* overall ALD reaction Ru(PF3)5(g) + 5 N2O(g) → Ru(s) + 5 POF3(g) + 5 N2(g): r2SCAN+rVV10//rev-vdW-DF2 (remark: this method missed its lab check, putting depositions too far uphill) electronic reaction energy -14.18 eV, reaction free energy with each gas at 1 bar (200 °C) -17.22 eV, reaction free energy with each gas at 1 bar (300 °C) -17.78 eV, reaction free energy with each gas at 1 bar (400 °C) -18.34 eV
* isolated neutral W–Pt diatomic system, ΔE = E_pair − ΣE_atom, lowest electronic state identified: scalar-relativistic r2SCAN (remark: not checked against measurements) interaction energy (1 Å apart) 296.8 eV
* one adsorbed Rh atom at a B-type step (triangular, {111}-like step face) on Rh(111): transition-state theory on RPBE with PBEsol's prefactor (remark: the same calculation in r2SCAN+rVV10 missed its lab check on barriers; only a scale, as the barrier is under 3 kT) rate per path of hopping on the terrace (400 °C) 1.1e+11 s⁻¹
* amorphous HfO2/amorphous SiO2 heterostructure, O atom (bonded to 3 Hf at 2.05 to 2.29 Å; 2.8 Å from the defect's centre; 1.7 Å into the amorphous HfO2 from the interface) at Ti on Hf's site (charge -3; spin moment 1 μB; at the interface) in a stack: r2SCAN ΔSCF on HSE06 geometries (remark: atoms' shifts narrowly missed their lab check; one small model of the interface; the mean of any spin-split line; includes a wider rearrangement of the stack; atoms move off their sites) core-level O 1s binding-energy shift (relative to the mean line inside the amorphous HfO2 without the defect) -1.02 eV
* chlorine incorporated in place of oxygen in a low-density amorphous InGaZnO4 network (mass density 5.24 g/cm³), at the oxygen site bound to zinc at 1.99 and 2.00 Å and to indium at 2.05 and 2.16 Å prior to defect formation: DD-PBE0 (remark: a learned potential made the glass; not checked against measurements; one site in one model; includes a lasting rearrangement of the glass) reaction energy of filling the O vacancy (negative if favourable) (from ½Cl2, charge 0 when empty and +1 when filled, Fermi level at the conduction band minimum) -1.49 eV, reaction energy of filling the O vacancy (negative if favourable) (from ½Cl2, charge +2 when empty and +1 when filled, Fermi level at the conduction band minimum) -3.05 eV
* single Fe atom on freestanding pristine monolayer InSe, adsorbed state, 64-atom supercell of the sheet: HSE06+rVV10 on r2SCAN+rVV10 geometries (remark: the spin state depends on the k-mesh) highest filled level relative to the vacuum (on the atom's side) -4.28 eV, lowest empty level relative to the vacuum (on the atom's side) -4.08 eV
* *CH2CCH → *CH2 + *CHC on the Si-terminated (111) facet of NiSi2: rev-vdW-DF2 (remark: this method missed its lab check) activation barrier from the adsorbed reactant 2.19 eV
* bare Si(100), with buckled dimers (p(2×2)), Cl atom (bonded to Si of the surface; one of 3 alike) of reacted GaCl3 (split into Ga (on Si) and 3 × Cl (on Si)), coverage 0.85 per nm²: PBEsol ΔSCF on r2SCAN+rVV10 geometries (remark: its lab check passed, but had no case like this; other products may be lower) core-level Cl 2p3/2 binding energy (from the vacuum level of the adsorbate-free surface, calibrated to one measured line) 204.07 eV
* a-SiO2 terminated by OH at an areal density of 4.1 nm⁻², band of the C-H stretch of CH2 bonded to C and N (the lower in wavenumber of 2 such; one mode per cell) at the reacting site before the step O-H* + O-Hf(NEtMe)3* → (O)2Hf(NEtMe)2* + HNEtMe (earlier: Hf(NEtMe)4 binds at O-H and loses NEtMe as HNEtMe), A_cell = 1.5 nm²: r2SCAN+rVV10 (remark: such values missed their lab check in r2SCAN+rVV10; one small patch, and a learned potential made the glass) harmonic wavenumber 2937 cm-1, anharmonic wavenumber (Morse estimate) 2799 cm-1, harmonic wavenumber with D in place of H 2141 cm-1
* 4H-silicon carbide, Pb(C) defect, 2b site, CN = 4 (Si), d_avg = 1.88 Å: DFT-HSE06 (remark: spin-orbit coupling matters here, and is left out; a charge may not be stable; the host's gap may be too narrow) transition level above valence band (+3/+2) 0.25 eV, transition level below conduction band (+3/+2) 2.89 eV
* one Au atom on free-standing monolayer 1H-MoSe2 with a vacancy of one Mo and three of its Se neighbours (cut from the upper face): HSE06+rVV10 on r2SCAN+rVV10 geometries (remark: not checked against measurements; leaving the opening costs more) barrier to pass through the sheet from its deepest site 0.47 eV
* alpha-alumina in R-3c, #167, C(O)–C(O) pair, charge -2, C1 symmetry, local vibrational mode: the highest of 2 found about its light atoms, shared by the defect's C and C: HSE06 at r2SCAN's lattice (remark: its lab check passed, but had no case like this) harmonic wavenumber 1004 cm-1